Cu₂ZnSiS₄(010) grown on RbTbSe₂(0001) by r2SCAN+rVV10 => work of separation 0.195 J/m², shortest distance across 3.36 Å, interface dipole 1.29 eV
PtTeS on MoSeS by r2SCAN+rVV10 with HSE06 band edges => electron barrier from the lower sheet into the upper -0.838 eV
FeCo₂Sn₃ [Pmma] by DFT-r2SCAN => largest atomic moment 2.66 μB, magnetisation 0.00 T, size of the spin polarisation at Fermi level 0.00 %
TlInGa₂Se₄ [I422] by DFT-r2SCAN => net magnetic moment 0.0 μB per atom
C2/m HgCdO2(100) on Fm-3m PbF2(111) by r2SCAN+rVV10 => work of separation 0.765 J/m², shortest distance across 2.33 Å, interface dipole 0.182 eV
InGaP₂(100) [zincblende (110)]/Li₃TaO₄(001) heterointerface by r2SCAN+rVV10 with HSE06 band edges => valence offset (film less substrate) 2.86 eV, conduction offset (film less substrate) -1.52 eV
Pd(111) grown on ε-GaSe(0001), lattice match 2 by r2SCAN+rVV10 (remark: this method failed a lab check: work of separation) => work of separation 1.23 J/m²
YP(100) grown on SrO(100) by r2SCAN+rVV10 (remark: this method failed a lab check: work of separation) => work of separation 0.620 J/m²
Fm-3m Pb(111) on P-4m2 HgCdTe2(100) [zincblende (110)], fit 2 by r2SCAN+rVV10 => shortest distance across 2.93 Å, interface dipole -1.09 eV
WSe₂(0001)/AgCoO₂(0001) heterointerface by r2SCAN+rVV10 with HSE06 band edges => valence offset (film less substrate) 0.169 eV, conduction offset (film less substrate) -1.21 eV
Fm-3m Al(110) on Ia-3 Mg3P2(110) by r2SCAN+rVV10 => shortest distance across 2.35 Å, interface dipole 0.514 eV
Zn(0001) contact to Na₂Te(111) by r2SCAN+rVV10 with HSE06 band edges (remark: this method failed a lab check: a barrier's change between two metals on one substrate) => electron barrier 0.929 eV, hole barrier 1.79 eV
NbAu₂(101̄0) grown on PtS(112) by r2SCAN+rVV10 (remark: this method failed a lab check: work of separation) => work of separation 3.39 J/m²
P4/mmm TiAlN2(001) [rock salt (100)] on Fm-3m PbF2(111) by r2SCAN+rVV10 with HSE06 band edges (remark: this method failed a lab check: a barrier's change between two metals on one substrate) => electron barrier 1.27 eV, hole barrier 4.16 eV
R-3m CuFeO2(01-12) on P63/mmc AgCoO2(10-10) by r2SCAN+rVV10 with HSE06 band edges => valence offset (film less substrate) 1.13 eV, conduction offset (film less substrate) 0.0521 eV
WSe₂(0001)/SnSe₂(0001) heterointerface by r2SCAN+rVV10 with HSE06 band edges => valence offset (film less substrate) 0.955 eV, conduction offset (film less substrate) 1.10 eV
Mn₂Au(001) grown on MgSe₂(100) by r2SCAN+rVV10 => shortest distance across 2.46 Å, interface dipole -1.34 eV
Mo(110) grown on SrO(100), lattice match 2 by r2SCAN+rVV10 (remark: this method failed a lab check: work of separation) => work of separation 1.08 J/m²
Rh(111) on LiCl(001) (rock salt structure) by r2SCAN+rVV10 => spacing 2.69 Å
In(001) grown on PbS(100) by r2SCAN+rVV10 (remark: this method failed a lab check: work of separation) => work of separation 0.550 J/m²
In₀.₇₅Ga₀.₂₅As/In₀.₁₂₅Ga₀.₈₇₅As heterojunction grown on In₀.₈₇₅Al₀.₁₂₅P(110) by HSE06+SOC => electron barrier from the first layer into the second 0.0909 eV, hole barrier from the first layer into the second 0.0889 eV, calculated first layer's gap 0.490 eV, calculated second layer's gap 0.670 eV
I4/mcm Ta2Si(101) on F-43m BAs(110) by r2SCAN+rVV10 (remark: this method failed a lab check: work of separation) => work of separation 2.88 J/m²
Cr(110) contact to Cs₂PbCl₆(110), lattice match 2 by r2SCAN+rVV10 with HSE06 band edges (remark: this method failed a lab check: a barrier's change between two metals on one substrate) => electron barrier 0.465 eV, hole barrier 1.96 eV
Rb₂Te(111) grown on Ca₂Pt₃O₈(0001) by r2SCAN+rVV10 => work of separation 0.963 J/m², shortest distance across 2.86 Å, interface dipole 0.598 eV